Calculated properties

formula & space group & case & method & remark & ΔE_rxn per atom removed (overall reaction) [eV] \\
\hline
LaCl3(10-10) surface & - & reaction La* + 3 Cl* + N2H4(g) → La vacancy + LaCl3(N2H4)(g) at a top La atom (originally bonded to 8 Cl), 1.96 nm² cell & r²SCAN+rVV10 & not checked against measurements & 3.59 \\
CuCl2(s) & C2/m & etch reaction CuCl2(s) + Htfac(g) → CuCl(tfac)(g) + HCl(g) (tfac = trifluoroacetylacetonate) & RPBE//r²SCAN+rVV10 & only r2SCAN+rVV10 has a lab check's verdict & 0.49 \\
F-terminated m-ZrO2(-111) (18.0 F nm⁻²) & - & reaction Zr* + 4 F* + 4 Si(CH3)3(OCH3)(g) → Zr vacancy + Zr(OCH3)4(g) + 4 SiF(CH3)3(g) at a top Zr atom (originally bonded to 6 F; already out on the surface, 6.4 Å from its lattice site), in a rebuilt form of the surface, 1.33 nm² cell & RPBE//r²SCAN+rVV10 & r2SCAN+rVV10 missed its lab check on which materials etch; the surface has many rebuilt forms, and lower ones may exist; the surface is metastable, as it has a lower form & 0.57 \\
MgO(s) & Fm-3m & etch reaction MgO(s) + 2 Hdmae(g) → Mg(dmae)2(g) + H2O(g) (dmae = 2-dimethylaminoethoxide) & ωB97M-V//r²SCAN+rVV10 & only r2SCAN+rVV10 has a lab check's verdict & 1.77 \\
fluorinated alpha-Al2O3(0001), 10.2 F/nm² & - & reaction Al* + 3 F* + 3 NH3(g) → Al vacancy + Al(NH2)3(g) + 3 HF(g) at a top Al atom (originally bonded to 3 F and 3 O), in a rebuilt form of the surface, 1.37 nm² cell & r²SCAN+rVV10 & this method missed its lab check on which materials etch; the surface has many rebuilt forms, and lower ones may exist & 7.86 \\
ZnF2(110) & - & reaction Zn* + 2 F* + 2 N2H4(g) → Zn vacancy + ZnF2(N2H4)2(g) at a top Zn atom (originally bonded to 5 F), 1.65 nm² cell & rev-vdW-DF2//r²SCAN+rVV10 & not checked against measurements & 1.18 \\
CaF2(111) surface & - & reaction Ca* + 2 F* + TMEDA(g) → Ca vacancy + CaF2(TMEDA)(g) (TMEDA = tetramethylethylenediamine) at a top Ca atom (originally bonded to 7 F), 1.52 nm² cell & rev-vdW-DF2//r²SCAN+rVV10 & not checked against measurements & 4.30 \\
bulk MgCl2 & R-3m & etch reaction MgCl2(s) + 2 PF3(g) → MgCl2(PF3)2(g) & r²SCAN+rVV10 & - & 1.94 \\
α-AlF3(01-12) at its fivefold site & - & reaction Al* + 3 F* + 2 PEt3(g) → Al vacancy + AlF3(PEt3)2(g) at a top Al atom (originally bonded to 5 F), 1.92 nm² cell & rev-vdW-DF2//r²SCAN+rVV10 & not checked against measurements & 2.58 \\
MgF2(110) surface & - & reaction Mg* + 2 F* + 2 C2H6(g) → Mg vacancy + Mg(C2H5)2(g) + 2 HF(g) at a top Mg atom (originally bonded to 5 F), 1.58 nm² cell & ωB97M-V//r²SCAN+rVV10 & r2SCAN+rVV10 missed its lab check on which materials etch & 10.43 \\
β-phase ZrF4(-111) & - & reaction Zr* + 4 F* + 2 NH3(g) → Zr vacancy + ZrF4(NH3)2(g) at a top Zr atom (originally bonded to 6 F), 1.80 nm² cell & r²SCAN+rVV10 & not checked against measurements & 0.83 \\
δ-ZnCl2 (100) slab & - & reaction Zn* + 2 Cl* + 2 H2O(g) → Zn vacancy + Zn(OH)2(g) + 2 HCl(g) at a top Zn atom (originally bonded to 4 Cl), 1.82 nm² cell & r²SCAN+rVV10 & this method missed its lab check on which materials etch & 4.52 \\